[LDA] NaLaAsI (P4/mmm): bulk modulus = 47 GPa